m-hafnium oxide, complex of an O-site vacancy and a Sr atom occupying a Hf lattice site, charge -1, spin 1/2, on the O site with 3 Hf at a mean 2.08 Å, about C1 symmetry, nucleus: Hf with 7 O at 2.03 to 2.25 Å, 3.52 Å from the atom with the most spin by HSE06 (remark: hardly checked against measurements for such a metal; the orbital term is left out, and may be large; the isotropic part lacks core polarization) => isotropic ¹⁷⁷Hf hyperfine coupling a 15.8 MHz, axial ¹⁷⁷Hf hyperfine coupling b (A∥ = a + 2b) 0.65 MHz